SnSi4C5 (space group P3m1), uniaxially strained by -2% along [0001] | HSE06@PBE | calculated bandgap 1.99 eV
LaYAl2O6 (space group Imm2) | r²SCAN+D3(BJ) | calculated bandgap 4.67 eV
copper tin zinc oxide (CuSn2ZnO4) (space group Imm2), pressure: 3 GPa | LDA | calculated bandgap 0.00 eV
NaLiTa2O6 (space group Fm-3m), at 2.5 GPa | HSE06@PBE | calculated bandgap 4.15 eV